Simulation summary

compound; space group; system; theory; remark; result
CH3I adsorbed on Si-terminated HfSi(210) (axes b < c < a); -; -; r2SCAN+rVV10//rev-vdW-DF2; the same calculation in rev-vdW-DF2 missed its lab check; "binding energy to the surface (negative if bound) -1.05 eV; ΔE_f (vs. CH4(g), HI(g), H2(g)) -0.31 eV"
amorphous 2:1:2 indium-gallium-zinc oxide; -; "O atom (bonded to 2 In and 1 Zn; 3.06 Å from the defect) at interstitial H (charge +1; as a hydroxyl; nearest metals Zn at 2.4 Å, In at 2.7 Å, In at 2.7 Å, In at 2.8 Å and Zn at 2.9 Å)"; r2SCAN meta-GGA; "such values missed their lab check; a learned potential made the glass"; "¹⁷O quadrupole coupling C_Q (eQV_zz/h) 3.57 MHz; asymmetry parameter of the nuclear quadrupole interaction 0.34"
combined HF and H3O⁺ cleavage of the Si-O bond of Si(CH2CH2CF3)(CH3)2-OSiH3, a cluster model of a silylated oxide or low-k film, in water; -; reactants plus 3 explicit H2O, preformed etchant complex conc. 1 M, direct non-adduct route; r2SCAN-D4/SMD//B3LYP-D4; "this method missed its lab check; the change with temperature is unreliable"; log10 of the reaction rate per bond in 1/s from the Eyring equation at 80 °C with the preassociated etchant complex at 1 M -1.7
(101) surface of α-cristobalite SiO2 with 4.9 Q³ silanols/nm²; -; "band of the Si-O stretch of OH bonded to Si (mixed with the motion of the slab's own bonds; the lower in wavenumber of 2 such; one mode per cell) at the reacting site before the step O-HfCl3* + N2H4 → O-HfCl2(NHNH2)* + HCl (earlier: HfCl4 binds at O-H and loses Cl as HCl), simulation cell of 1.6 nm²"; DFT (PBEsol); -; mean length of the bonds involved in the stretch 1.643 Å
pristine MgO(100); -; "O atom (bonded to C and Si, and to Mg of the surface; one of 4 alike) of intact adsorbed Si(OEt)4, adsorbate coverage of 0.71 per nm²"; PBEsol ΔSCF on r2SCAN+rVV10 geometries; not checked against measurements; ΔBE(O 1s) vs. O bonded to C and Si in TEOS(g) -1.13 eV
(0001) face of bare ruthenium; -; ordered monolayer of the alcohol C10H5F17O (R-OH → RO* + ½ H2, R = 1H,1H,2H,2H-perfluorodecyl), 2.65 molecules/nm², 1 per cell; optB88-vdW on rev-vdW-DF2 geometries; "this kind of calculation missed its lab check; such changes were mostly too negative; noisy by about 0.05 eV"; work function change upon coating -0.70 eV
ordered In0.25Al0.75P; P-43m; interstitial Ru (Ru_i), ordered phase of the alloy; r2SCAN with HSE06 band edges; "a lower state may be missing; less sure for a partly filled d or f shell; a charge may not be stable; the host's gap may be too narrow"; "acceptor level (0/-1) above E_v 2.03 eV; acceptor level (0/-1) below E_c 0.37 eV; double acceptor level (-1/-2) above E_v 2.04 eV; double acceptor level (-1/-2) below E_c 0.36 eV"
Mg at an Zr site in a-ZrB2; -; average over sites; PBEsol on r2SCAN geometries; "not checked against measurements; a learned potential made the glass"; substitution energy relative to bulk Mg and bulk Zr 1.96 eV
amorphous gallium zinc oxide with an atomic Ga:Zn ratio of 2:1; -; 24 Zn atoms, quenched, defect-free, sample ID 4; r2SCAN meta-GGA; "not checked against measurements; a learned potential made the glass"; "SD over atoms of the Zn 1s chemical shift (initial state) 0.39 eV; lowest Zn 1s binding energy relative to the mean over Zn atoms (initial state) -0.87 eV; highest initial-state Zn 1s core-level shift (CLS) with respect to the atoms' mean binding energy 0.71 eV"
Li/Hf co-doped rocksalt GaN with 2.08% Li and 4.17% Hf on the cation sites; -; fully relaxed, single Ga45Hf2LiN48 SQS; r2SCAN+rVV10; -; "effective CN of N 5.9; mean bond distance of N to its bonded neighbours 2.112 Å"
ordered Ga0.875Al0.125As; F-43m; interstitial B (B_i), ordered phase of the alloy; r2SCAN meta-GGA; -; "Bader charge on B for defect charge state q = +1 -0.10 e; Bader charge on B for defect charge state q = -1 -0.34 e"
amorphous gallium zinc oxide with an atomic Ga:Zn ratio of 5:1; -; "O atom (bonded to 1 Ga and 2 Zn; 3.96 Å from the defect) at an O vacancy holding one H (charge -1; as H on metal; the missing O was bonded to 3 Ga; nearest metals Ga at 1.6 Å, Ga at 1.7 Å, Ga at 2.1 Å, Ga at 3.2 Å and Ga at 3.6 Å)"; r2SCAN meta-GGA; "such values missed their lab check; a learned potential made the glass; metals trap two of the electrons"; "¹⁷O quadrupole coupling C_Q (eQV_zz/h) 4.98 MHz; asymmetry parameter of the nuclear quadrupole interaction 0.63"